HSE06+D3 predicts that a two-dimensional crystal of triclinic AsNbO4 [P-1] (2 layers) has a cleavage energy of 0.2 J/m².
HSE predicts that a neutral Au vacancy in Sr2Ca2Au [C2/m] (30-atom cell, from the pure elements) (remark: doubtful: it includes the strain energy of another functional's geometry) has a defect formation energy of 1.8 eV.
r²SCAN predicts that the (001) surface of monoclinic NiAu2Zn2 [C2/m] (10.6 Å film) has a mean distance to the nearest neighbour of 2.531 Å, a distance between the film's outermost nuclei of 8.688 Å and a shortest distance between two atoms of 2.463 Å.
GGA-PBEsol predicts that a neutral Au-site vacancy (next to 3 Au, 3 In and 6 Pd) in monoclinic Pd4Au3In2 [C2/m] (36-atom cell) has a density of states within about 0.4 eV of the Fermi level of 0.376 states/eV per atom.